First-principles data

When the aqueous conversion of [Fe(NH2OH)(H2O)5]²⁺ (octahedral, quintet, ligand bound by 1 O on N, protonated at amine N) to [Fe(NH2OH)(H2O)4]²⁺ (trigonal bipyramidal, quintet, ligand bound by 1 O on N, protonated at amine N) (balanced by liquid water; ligand, in any protonation state: hydroxylamine) is calculated with ωB97M-V/SMD//B3LYP-D4 with no outer waters (remark: not checked against measurements), the ΔG° at 25 °C is 13.0 kJ/mol.